Relaxed structures from a DFT study of the etch step XeF2(g) → F (on 1 Si) + XeF (on 1 Ge) (XeF2 breaking its Xe-F bond) on bare Si0.5Ge0.5(100), with buckled dimers (p(2×2))

They can include metastable forms, forms that only their symmetry keeps from distorting, and reference structures, such as a clean host or a free molecule. Many lattices were held, and may come from another functional. Learned potentials proposed many of the starting structures, and made any amorphous part.

A slab (2 F, 28 Ge, 16 H, 28 Si and 1 Xe atoms), relaxed in r2SCAN+rVV10 with the first 32 atoms held:
75
Lattice="11.0667 0 0 0 11.0667 0 0 0 27.5" pbc="T T F"
H 3.598 0.842 6.015
H 9.121 0.841 6.005
H 4.704 1.916 6.021
H 10.257 1.954 6.036
H 0.807 3.582 6.037
H 6.372 3.599 6.017
H 1.93 4.685 6.029
H 7.483 4.721 6.046
H 9.133 6.326 6.044
H 3.584 6.371 6
H 4.724 7.489 6.036
H 10.237 7.505 6.044
H 0.831 9.102 6.049
H 6.342 9.119 6.042
H 1.928 10.234 6.017
H 7.467 10.225 6.018
Ge 2.767 0 6.959
Ge 8.3 0 6.959
Si 0 2.767 6.959
Ge 5.533 2.767 6.959
Ge 2.767 5.533 6.959
Si 8.3 5.533 6.959
Si 0 8.3 6.959
Si 5.533 8.3 6.959
Si 1.383 1.383 8.343
Ge 6.917 1.383 8.343
Si 4.15 4.15 8.343
Ge 9.683 4.15 8.343
Si 1.383 6.917 8.343
Si 6.917 6.917 8.343
Ge 4.15 9.683 8.343
Ge 9.683 9.683 8.343
Si 2.711 2.824 9.668
Si 0.046 5.521 9.701
Ge 5.549 5.514 9.73
Ge 2.766 8.263 9.743
Si 8.249 8.315 9.687
Si 5.54 11.061 9.723
Ge 0 0.041 9.765
Ge 8.351 2.718 9.797
Ge 4.095 1.407 10.99
Ge 9.652 6.905 10.985
Si 1.408 9.69 11.048
Si 1.347 4.133 11.13
Si 6.958 4.14 11.078
Ge 4.18 6.903 11.228
Ge 6.905 9.689 11.173
Si 9.731 1.384 11.261
Si 2.728 0.016 12.354
Ge 5.531 2.779 12.427
Si 8.279 5.546 12.381
Ge 11.023 8.354 12.375
Si 0.054 2.766 12.595
Ge 2.74 5.467 12.609
Si 5.563 8.295 12.631
Ge 8.347 11.044 12.677
Si 4.122 9.795 13.786
Si 1.492 1.336 13.864
Ge 9.6 4.173 13.904
Si 7.037 6.902 13.885
Ge 1.35 6.989 13.944
Si 9.692 9.52 13.984
Ge 6.979 1.521 14.054
Ge 4.077 4.005 14.073
Si 4.835 0.76 14.688
Si 6.199 4.866 14.676
Si 10.289 6.297 14.707
Si 0.428 10.639 15.022
Ge 2.25 8.974 15.053
Ge 8.637 7.888 15.524
Ge 3.085 2.233 15.567
Ge 7.889 3.311 15.572
F 0.121 11.039 16.551
Xe 3.196 8.309 17.513
F 4.101 7.732 19.415
